Computed values

* GaN, (Li_Ga–Fe_Ga) defect complex, charge 0, spin 5/2, about C1 symmetry, nucleus: Li with 4 N at 1.93 to 2.30 Å, part of the defect, 3.17 Å from the atom with the most spin: r2SCAN on HSE06 geometries (remark: the ground state is unsure; may be spin-contaminated; the sign means little, as η is near 1) nuclear quadrupole coupling constant of lithium-7 0.28 MHz